Computed values

Na₂CdPb in F4̄3m; GGA-PBEsol; electronic DOS in a window of about ±0.4 eV centered on the Fermi energy 0.209 states/eV per atom